| Formula | System | Theory | Nearest-neighbor Nb-Si distance (charge state +1) [angstrom] | off-centre displacement of the Nb atom at charge +1 [angstrom] | Nearest-neighbor Nb-Si distance (charge state 0) [angstrom] | off-centre displacement of the Nb atom at charge 0 [angstrom] | Nearest-neighbor Nb-Si distance (charge state -1) [angstrom] | off-centre displacement of the Nb atom at charge -1 [angstrom] |
|---|---|---|---|---|---|---|---|---|
| silicon | Nb_Si | DD-RSH-CAM | 2.45 | 0.88 | 2.44 | 0.69 | 2.45 | 0.14 |